First-principles data

PBE gives neutral antisite Ga on the Al sublattice (site 2 of 5) in monoclinic GaAl5N6 (gallium aluminum nitride) in Cm (pure-element reservoirs, 36-atom supercell) (remark: doubtful: it includes the strain energy of another functional's geometry) a formation energy of 2.03 eV.

SevenNet-l3i5 (machine-learned potential) gives a neutral Si vacancy in LiBSiO4 in I-4 (35-atom cell, from the pure elements) a formation energy of 14.40 eV.

r2SCAN+D3(BJ) gives a neutral Se-on-Te antisite (site 1 of 2) in In2TeSe in Pmn21 (32-atom cell, from the pure elements) a formation energy of -0.39 eV.

PBE gives a neutral Mo vacancy (site 2 of 2) in WMo3N4 in P-3m1 (32-atom cell, from the pure elements) (remark: doubtful: it includes the strain energy of another functional's geometry) a formation energy of -0.46 eV.